Computed values

DD-PBE0 on HSE06 geometries predicts that F_N-Al_Ga in wurtzite GaN (P6_3mc) (charge +1, spin 1/2, about Cs symmetry, nucleus: Ga with 3 N at 1.89 to 1.91 Å, 3.4 Å from the atom with the most spin, mean of 2 alike) (remark: this charge is never the stable one) has a ⁶⁹Ga quadrupole coupling constant of 80.0 MHz and a N↑ − N↓ in the atom's Voronoi cell of 0.059 electrons.